Computed values

Formula	Space group	Case	Method	Remark	Result
intermetallic Nb<sub>8</sub>ReWMo<sub>2</sub>	C2/m	-	r2SCAN meta-GGA	doubtful: it includes the strain energy of another functional's geometry	E<sub>mix</sub> (ref. Nb<sub>4</sub>WMo and Nb<sub>4</sub>ReMo, both Cmmm) -1.081 meV/atom
ordered Ag<sub>3</sub>In<sub>0.5</sub>Al<sub>0.5</sub>	R-3	Pb at the In position (Pb<sub>In</sub>), 1 in 4	r2SCAN meta-GGA	-	N(E) within ~0.4 eV of E<sub>F</sub> 0.271 states/eV per atom